Formula, System, Theory, Remark, F_restoring on Br at t = 14.9 fs [eV/Å], F_restoring on Br at t = 30.66 fs [eV/Å], F_restoring on Br at t = 45.26 fs [eV/Å], F_restoring on Br at t = 63.26 fs [eV/Å], F_restoring on Br at t = 84.26 fs [eV/Å], F_restoring on Br at t = 111.26 fs [eV/Å]
"reconstructed clean m-HfO2(001) surface, subsequently with O exchanged for 2 Br (0.9 per nm²)", "recoil ejection of Br from the surface, outermost Br coordinated to 1 Hf of the surface, one run after a 6.005 eV kick straight out along the normal, lateral cell area 1.06 nm², 0 K", r2SCAN molecular dynamics, the fragment may still share charge with the slab where its flight was stopped, 1.96, 2.02, 1.76, 1.42, 1.12, 0.73